Na4FeO3 [Cc] (+2% uniaxial strain along [001]) was studied in GGA-PBEsol (remark: doubtful), where its directionally averaged hole effective mass (harmonic mean) equals 2.487 m_0.
scandium tantalum oxide (ScTaO4) [#65] was studied in r2SCAN meta-GGA, where its directionally averaged hole effective mass (harmonic mean) equals 2.067 m_0.
PbSb2O6-type O6Sb2Sr [#162] was studied in RPBE (remark: doubtful), where its directionally averaged hole effective mass (harmonic mean) equals 4.359 m_0.
Within LDA (VWN), ordered GeS0.5Se0.5 [#31] is found to have a directionally averaged hole effective mass (harmonic mean) of 0.308 m_0.
ordered ZnS0.625Se0.375 [#156] was studied in GGA-PBEsol, where its directionally averaged hole effective mass (harmonic mean) equals 0.390 m_0.
Within DFT-LDA, zinc-blende AlP [F-43m] (+0.8% biaxial strain in the (001) plane) is found to have a directionally averaged hole effective mass (harmonic mean) of 0.393 m_0.
gallium aluminum nitride (Ga2AlN3) [#156] (under 16 GPa) was studied in GLLB-SC, where its directionally averaged hole effective mass (harmonic mean) equals 0.758 m_0.
Within GGA-PBEsol, LiHgAs3O6 [R3] is found to have a directionally averaged hole effective mass (harmonic mean) of 1.473 m_0, an arithmetic mean of the Voigt and Reuss shear moduli of 11.04 GPa, a Hill Young's modulus EH of 28.51 GPa, a C11 of 41.02 GPa and a C12 of 22.51 GPa.
Within GGA-PBE, WTeMoO9 [P3m1] (+4.5% shear strain between [0001] and [1-100]) (remark: doubtful) is found to have a directionally averaged hole effective mass (harmonic mean) of 1.709 m_0.
Within PBE+D3, indium gallium aluminum phosphide (In3GaAl3P7) [#160] is found to have a directionally averaged hole effective mass (harmonic mean) of 0.295 m_0.
Within GGA-PBEsol, ordered Ga0.125Al0.875N [#123] (remark: doubtful) is found to have a directionally averaged hole effective mass (harmonic mean) of 0.595 m_0.
GeHfO8TiZr [#82] (under biaxial strain of +0.8% in the (001) plane) was studied in r2SCAN meta-GGA, where its directionally averaged hole effective mass (harmonic mean) equals 2.230 m_0, its E_strained − E_unstrained equals 1.694 meV per atom and its average in-plane stress (σxx + σyy)/2 (tensile > 0) equals 3.726 GPa.
O6TeW [#99] was studied in r2SCAN meta-GGA (remark: doubtful), where its directionally averaged hole effective mass (harmonic mean) equals 1.399 m_0.
C3Si2Ti [#156] (under biaxial strain of -1.5% in the (0001) plane) was studied in GGA-PBEsol (remark: doubtful), where its directionally averaged hole effective mass (harmonic mean) equals 0.840 m_0.
Within GFN1-xTB (tight binding), W3MoS4Se4 [P3m1] (+2.4% uniaxial strain along [1-100], other dimensions held) (remark: doubtful) is found to have a directionally averaged hole effective mass (harmonic mean) of 1.245 m_0.
Within PBE+D3, In2GaAl3N6 [Cm] (remark: doubtful) is found to have a directionally averaged hole effective mass (harmonic mean) of 1.125 m_0.
Within r2SCAN+rVV10, ordered InSe0.75S0.25 [#156] is found to have a directionally averaged hole effective mass (harmonic mean) of 0.216 m_0.
Within PW91, Al3As2Sb [#119] is found to have a directionally averaged hole effective mass (harmonic mean) of 0.202 m_0.
AlBiO6ScY [#146] was studied in GGA-PBE, where its directionally averaged hole effective mass (harmonic mean) equals 3.450 m_0, its arithmetic mean of the Voigt and Reuss shear moduli equals 62.46 GPa, its Hill Young's modulus EH equals 163.9 GPa, its C11 equals 264.5 GPa and its C12 equals 135.2 GPa.
ordered Hf0.25Zr0.75O2 [#25] was studied in GGA-PBE (remark: doubtful), where its directionally averaged hole effective mass (harmonic mean) equals 1.612 m_0.
ordered W0.75Mo0.25O3 [#107] (under 3 GPa) was studied in RPBE (remark: doubtful: the gap is so narrow that the bands may be inverted), where its directionally averaged hole effective mass (harmonic mean) equals 1.638 m_0.
Within GGA-PBE, ordered In0.5Ga0.5AlO3 [#146] is found to have a directionally averaged hole effective mass (harmonic mean) of 1.947 m_0.
A two-dimensional crystal of Sb2SeTe2 (strained +0.75% along both in-plane axes) was studied in DFT-LDA, where its directionally averaged hole effective mass (harmonic mean) equals 0.502 m_0, its E_strained − E_unstrained equals 0.917 meV per atom and its mean normal membrane stress (tension positive) equals 0.648 N/m.
In2GeSiO7 [Cm] was studied in GGA-PBEsol (remark: doubtful), where its directionally averaged hole effective mass (harmonic mean) equals 2.289 m_0.
ordered Sc0.8Al0.2N [#166] was studied in PW91 (remark: doubtful: the gap is so narrow that the bands may be inverted), where its directionally averaged hole effective mass (harmonic mean) equals 0.410 m_0.
Re3S4Cl [P-1] was studied in DFT-LDA, where its directionally averaged hole effective mass (harmonic mean) equals 0.752 m_0.
barium bismuth niobium oxide (Ba2BiNbO6) [#38] was studied in r2SCAN+rVV10, where its directionally averaged hole effective mass (harmonic mean) equals 0.275 m_0.
ScGe2SbTe5 [P3m1] was studied in LDA (VWN), where its directionally averaged hole effective mass (harmonic mean) equals 0.135 m_0.
Within r2SCAN meta-GGA, rock-salt CaS [#225] (under biaxial strain of +0.75% in the (001) plane) is found to have a directionally averaged hole effective mass (harmonic mean) of 0.530 m_0.
Within PBE+D3(BJ), Ga3AlO6 [Cm] is found to have a directionally averaged hole effective mass (harmonic mean) of 4.231 m_0.
Within revPBE+D3(BJ), Ge2N2O [#36] ((010) biaxial strain, ε∥ = -3%, ε⊥ = 0) is found to have a directionally averaged hole effective mass (harmonic mean) of 1.635 m_0, an E_strained − E_unstrained of 16.62 meV per atom and an average in-plane stress (σxx + σyy)/2 (tensile > 0) of -6.969 GPa.
yttrium scandium indium nitride (YSc2In3N6) [#12] (under biaxial strain of +1% in the (010) plane) was studied in GGA-PBEsol (remark: doubtful), where its directionally averaged hole effective mass (harmonic mean) equals 0.550 m_0.